formula & space group & case & theory & remark & result \\
\hline
Tl2CaF4 & I4/mmm & - & DFT-HSE06 & - & calculated smallest direct gap 5.177 eV \\
Pd1 V1 & No. 51 & - & DFT (LDA) & - & density of states within about 0.2 eV of the Fermi level 1.178 states/eV per atom; mean Fermi velocity 2.821 10⁵ m/s \\
Au1 C4 Cu1 Rb2 & No. 47 & - & DFT (LDA) & doubtful: it relaxed to a cell whose proportions differ from the given one's by over 8% & calculated band gap 1.5 eV \\
C1 Hf1 N3 Zr3 & No. 156 & - & HISS+SOC & - & density of states within about 0.2 eV of the Fermi level 0.209 states/eV per atom \\
Ca1 S3 & No. 113 & - & DFT-PBEsol & - & hole mass (harmonic mean over directions) 1.175 m_e; shear modulus (Hill average) 30.50 GPa; Young's modulus (Hill average) 76.37 GPa; elastic constant C11 89.93 GPa; elastic constant C12 55.08 GPa; elastic constant C13 19.15 GPa \\
IrRhZnGa & F-43m & +1.5% biaxial strain in the (110) plane & DFT-PBEsol & - & volume 14 Å³ per atom \\
As3 Ga2 In2 Sb1 & No. 156 & - & HISS+SOC & doubtful & calculated smallest direct gap 0.259 eV \\
Cd2 Hg1 Te6 Zn3 & No. 156 & - & DFT-r2SCAN & - & lowest optical phonon at the zone centre (negative if imaginary) 18.33 cm⁻¹; mean lattice thermal conductivity at 300 K 2.184 W/(m K); lattice thermal conductivity across the c axis at 300 K 2.593 W/(m K); mean lattice thermal conductivity at 300 K with a single isotope of each element 2.216 W/(m K) \\
Ta2 V3 & No. 69 & - & DFT-PBEsol & - & density of states within about 0.2 eV of the Fermi level 1.354 states/eV per atom \\
Cu3 Se2 & No. 155 & in the unit cell of Pd3Se2 & DFT-HSE06 & - & density of states within about 0.2 eV of the Fermi level 0.815 states/eV per atom \\
La2Mn2O3S2 & I4/mmm & on the lattice of La2Fe2O3S2 & PBEsol+DMFT & - & largest lasting moment of a d shell in the paramagnet 4.746 μB; largest instantaneous moment of a d shell 4.773 μB \\
Ag1 Al3 Ga2 Mg3 & No. 189 & - & r2SCAN+SOC & - & density of states within about 0.2 eV of the Fermi level 0.329 states/eV per atom \\
Al2 Ga2 In1 N5 & No. 160 & - & SevenNet-l3i5 (machine-learned potential) & - & lowest optical phonon at the zone centre (negative if imaginary) 72.25 cm⁻¹ \\
Ag2 Ca1 Mg2 & No. 139 & under biaxial strain of +1% in the (100) plane & PET-OMat-S (machine-learned potential) & - & lowest optical phonon at the zone centre (negative if imaginary) 74.81 cm⁻¹ \\
K2 Sn1 Sr1 Te4 & No. 121 & +1.5% [100] uniaxial strain, lateral dimensions fixed & DFT-r2SCAN & - & mean distance to the nearest neighbour 3.044 Å; shortest distance from K to its first shell of neighbours 3.545 Å; longest distance from K to its first shell of neighbours 4.356 Å \\
Al2 Ge1 O6 Zn1 & No. 146 & in the unit cell of Sc2ZnGeO6 & DFT-r2SCAN & - & calculated smallest direct gap 3.331 eV \\
Cu1 La2 Pd1 Zn4 & No. 38 & - & PET-MAD-S 1.6 (machine-learned potential) & - & shear modulus (Hill average) 21.22 GPa; Young's modulus (Hill average) 57.91 GPa; Poisson's ratio (Hill average) 0.365; longitudinal speed of sound in a polycrystal 3.626 km/s; transverse speed of sound in a polycrystal 1.674 km/s; elastic Debye temperature 208.8 K \\
Al3 As5 In3 Sb1 & No. 8 & - & DFT-PBEsol & - & formation energy -0.1 eV per atom \\
Cu2CdTiS4 & I-42m & -1.5% uniaxial strain along [100], other dimensions held & DFT-PBEsol & without LO-TO splitting & highest zone-center phonon frequency 422 cm⁻¹ \\
BS & Fmm2 & - & SevenNet-l3i5+D3(BJ) (machine-learned potential) & - & lowest optical phonon at the zone centre (negative if imaginary) 179.6 cm⁻¹ \\
AgCuZnSiTe4 & I-4 & - & DFT-r2SCAN & - & density 5.704 g/cm³; mean distance to the nearest neighbour 2.599 Å; lattice constant a 6.072 Å; lattice constant c 12.24 Å; mean distance from the Si site to its 4 nearest neighbours 2.559 Å \\
La4 N2 S3 & No. 15 & -3% strain applied along the [010] axis & DFT-PBEsol & - & static dielectric constant 20 \\
Ge1 Li2 Te4 Zn1 & No. 121 & - & DFT-r2SCAN & - & calculated band gap 0.8 eV \\
S3 Se1 Te1 Zn5 & No. 44 & - & DFT-r2SCAN & - & volume 22 Å³ per atom \\